Calculated properties

formula & symmetry & case & theory & remark & result \\
\hline
hexagonal MgCo$_6$SbAs$_3$ & P$\bar{6}$m2 & $\mathrm{Vac_{Co}}^{×}$ (4-fold site), 33 atoms/cell & r2SCAN & - & mean outward shift of the defect site's first shell of neighbours -0.082 Å; largest shift of a host atom 0.145 Å \\
tetragonal WCo$_3$(100) slab & I4/mmm & slab thickness = 8.9 Å & r2SCAN & doubtful & surface energy 3.0 J/m² \\
orthorhombic platinum silicide & - & - & PBEsol & - & density of states within about 0.4 eV of the Fermi level 0.239 states/eV per atom \\
orthorhombic Ti$_3$MoRh(001) slab & Cmcm & slab thickness = 8.8 Å & r²SCAN+SOC & - & work function 4.5 eV \\
monoclinic Mg$_3$Cd$_4$S$_6$Se & Cm & $\mathrm{Cl_{S}}$ (site 2 of 6), substitution level 1/12 & r2SCAN & - & calculated widest gap near the Fermi level 1.829 eV; calculated gap between filled and empty levels 0.000 eV \\
trigonal Mg$_6$IrPd$_2$ & P$\bar{3}$m1 & - & r2SCAN & - & density of states within about 0.2 eV of the Fermi level 0.338 states/eV per atom \\
CdO (cadmium(II) oxide) & - & slab model of the (10$\bar{1}$0) surface, approx. thickness 13 Å, Te instead of the outermost O & optB86b-vdW & doubtful & work function 4.3 eV \\
CsAlH2 & Cmcm & neutral H vacancy, 64-atom cell & r2SCAN & - & net spin moment of the cell 1 μB; largest spin moment on one atom 0.044 μB \\
orthorhombic BaSrSn$_2$O$_4$ & Pmm2 & - & r²SCAN0 & doubtful: it includes the strain energy of another functional's geometry & energy of mixing from SrSnO2 and BaSnO2 in the Pmmn structure 15.64 meV/atom \\
tetragonal YCo$_2$SiP & I4mm & $\mathrm{Ni_{Co}}$, substitution level 1/10 & PBEsol & - & density of states within about 0.4 eV of the Fermi level 0.646 states/eV per atom; spin polarisation near the Fermi level 9.24 %; net spin moment of the cell 3.678 μB; largest spin moment on one atom 0.430 μB \\
monoclinic W$_2$P$_3$(001) slab & C2/m & slab thickness = 7.6 Å & vdW-DF & - & work function 4.7 eV \\
TaPd & P4/mmm & (110) surface, 3.9 Å film & HISS & - & work function 4.1 eV \\
hexagonal LiSrP(11$\bar{2}$0) slab & P6$_3$/mmc & slab thickness = 4.3 Å & GW (G0W0 from r²SCAN) & - & calculated smallest direct gap 1.633 eV \\
CoAgCu3 & I4mm & neutral Ag-on-Co antisite, 25-atom cell & r²SCAN+rVV10 & doubtful: the cells may be in different spin or electronic states, so their differences needn't come from the stated change & density of states within about 0.4 eV of the Fermi level 0.400 states/eV per atom; spin polarisation near the Fermi level -34.72 % \\
tetragonal Ta$_2$Si (ditantalum silicide) & I4/mcm & $\mathrm{Zn_{Si}}$, substitution level 1/8 & PBEsol & - & substitution energy 1.5 eV \\
tetragonal Ca$_2$RhN$_2$(001) slab & I4/mmm & slab thickness = 12.2 Å & PBEsol & - & work function 2.7 eV \\
orthorhombic Sn$_3$SiGe$_4$ & Pmm2 & $\mathrm{Sb_{Sn}}$ (next to 2 Ge and 2 Sn), substitution level 1/12 & PBEsol & - & substitution energy 0.4 eV \\
monoclinic Nb$_3$WV$_2$C$_6$ & Pm & $\mathrm{Va_{Nb}}^{×}$ (site 2 of 3), 24 atoms/cell & r2SCAN & - & density of states within about 0.4 eV of the Fermi level 0.370 states/eV per atom \\
hexagonal HfGe$_2$ (hafnium digermanide) & P6$_2$22 & (0001) surface plane, slab thickness = 16.3 Å & r2SCAN & doubtful & density of states within about 0.2 eV of the Fermi level 0.427 states/eV per atom \\
smirnite (Bi$_2$TeO$_5$) & - & $\mathrm{P_{Bi}}$ (3-fold site), substitution level 1/8 & SevenNet-0 (machine-learned potential) & doubtful: it includes the strain energy of another functional's geometry & substitution energy -1.1 eV \\
hexagonal PtPd$_5$(11$\bar{2}$0) slab & P$\bar{6}$m2 & slab thickness = 8.2 Å & r²SCAN+SOC & doubtful: it includes the strain energy of another functional's geometry & surface energy 1.8 J/m² \\
rhombohedral PdNiF$_6$(11$\bar{2}$0) slab & R$\bar{3}$ & slab thickness = 9.8 Å & HISS & - & electron affinity 7.1 eV \\
LiCl & P42/mnm & (001) surface, 11.8 Å film & HSE06 & - & ionization potential 8.4 eV \\
monoclinic W$_2$AlInO$_8$ & C2/c & - & r2SCAN & - & mean distance from Al to its 6 nearest neighbours 1.943 Å; mean distance from In to its 6 nearest neighbours 2.156 Å \\